First-principles data

At the HSE06 level, the Nb5V(110) surface (C2/m) (9.2 Å film) shows a WF of 3.53 eV.

According to r2SCAN, an indium dopant on a gold site (In_Au) in BaAuGe (P2_13) (1 in 8) has an electronic density of states near the Fermi level (within about 0.4 eV) of 0.458 states/eV per atom.